DFT results

compound & method & remark & result \\
\hline
In2Se3-oct/MoSe2 heterobilayer & r²SCAN+rVV10 with HSE06 band edges & this method failed a lab check: barrier for holes & valence-band edge of MoSe2 above that of In2Se3-oct 1.11 eV \\
bcc V (100)/tetragonal Zr2Ni (211) interface & r²SCAN+rVV10 & - & work of separation W_sep 4.20 J m-2; shortest distance across the interface 2.29 Å; interfacial contact potential -0.114 eV \\
Fm-3m AcH2(110) on F-43m GaSb(110) & r²SCAN+rVV10 & this method failed a lab check: work of separation & work of separation W_sep 1.76 J m-2 \\
TiO2 (101) [I41/amd]/orthorhombic MoO3 (100) interface, fit 2 & r²SCAN+rVV10 & - & work of separation W_sep 0.319 J m-2; shortest distance across the interface 2.39 Å; interface dipole 0.635 eV \\
rhombohedral Th3N4 (01-15)/hexagonal CdSe (10-10) interface & r²SCAN+rVV10 & - & work of separation W_sep 0.896 J m-2; shortest distance across the interface 2.18 Å; interface dipole -1.30 eV \\
Fm-3m Cu(110) on Fd-3m La2Zr2O7(110) & r²SCAN+rVV10 & this method failed a lab check: work of separation & work of separation W_sep 0.921 J m-2 \\
β-In0.5Ga1.5O3/β-Al0.25In0.25Ga1.5O3 on β-In0.5Ga1.5O3(−201) & a dielectric-dependent hybrid + SOC & this method failed a lab check: barrier for holes & valence-band edge of β-In0.5Ga1.5O3 above that of β-Al0.25In0.25Ga1.5O3 0.0955 eV \\
tetragonal InGaAs2 (112) [zincblende (110)]/orthorhombic LaYO3 (100) junction & r²SCAN+rVV10 with HSE06 band edges & - & valence-band edge of InGaAs2 above that of LaYO3 2.74 eV; conduction-band edge of InGaAs2 above that of LaYO3 -3.05 eV \\
orthorhombic GeAsSe (001)/ferroelectric orthorhombic HfO2 (100) junction, fit 2 & r²SCAN+rVV10 with HSE06 band edges & - & valence-band edge of GeAsSe above that of HfO2 1.94 eV; conduction-band edge of GeAsSe above that of HfO2 -1.83 eV \\
zircon-type YVO4 (100)/monoclinic HgCdO2 (100) junction & r²SCAN+rVV10 with HSE06 band edges & - & valence-band edge of YVO4 above that of HgCdO2 -1.24 eV; conduction-band edge of YVO4 above that of HgCdO2 1.37 eV \\
Bi/InAlP2 (001) contact & DFT (r2SCAN) & - & interfacial energy 0.587 J m-2 \\
hexagonal MoSe2 (0001)/cubic CsAu (110) interface, fit 2 & r²SCAN+rVV10 & - & work of separation W_sep 0.387 J m-2; shortest distance across the interface 3.41 Å; interface dipole 0.967 eV \\
cubic CdS (110)/hexagonal MoSe2 (0001) junction & r²SCAN+rVV10 with HSE06 band edges & - & valence-band edge of CdS above that of MoSe2 -1.05 eV; conduction-band edge of CdS above that of MoSe2 -0.344 eV \\
cubic GaAs (100)/cubic RbF (100) interface & r²SCAN+rVV10 & - & work of separation W_sep 0.542 J m-2; shortest distance across the interface 2.05 Å; interface dipole 2.64 eV \\
cubic GaP (100)/tetragonal ZnP2 (001) junction, fit 2 & r²SCAN+rVV10 with HSE06 band edges & - & valence-band edge of GaP above that of ZnP2 0.00715 eV; conduction-band edge of GaP above that of ZnP2 0.0947 eV \\
Bi/GaAs (110) contact & DFT (r2SCAN) & - & interfacial energy 0.630 J m-2 \\